Simulation summary

[an independent-particle absorption spectrum (r2SCAN+U, shifted to HSE06's gap)] Ni3MnO4 [I4/mmm], gap: HSE06, wavelength: 589, thickness: 500: calculated offset of the absorption edge above Eg = 0.56 eV, real refractive index (589 nm) = 2.26, birefringence at a wavelength of 589 nm = 0.076
[an independent-particle absorption spectrum (r2SCAN, shifted to HSE06's gap)] MgBe2P2O8 [C2/c], gap: HSE06, wavelength: 589, thickness: 500: calculated offset of the absorption edge above Eg = 0.60 eV, real refractive index (589 nm) = 1.57, birefringence at a wavelength of 589 nm = 0.017